Computed values

- surface-hydroxylated m-ZrO₂(1̄11) having 4.5 bridging hydroxyls (OH) per nm² and then taking up 6.0 HF/nm², surface unit cell of 1.33 nm²: r2SCAN+rVV10 (remark: a rebuilt layer, which a real surface needn't reach; from a provisional projection) arithmetic mean of the F-Zr ICOHP over added F atoms bonded to 1 Zr -4.44 eV, ⟨ICOBI⟩(F–Zr), added F, CN_Zr = 1 0.51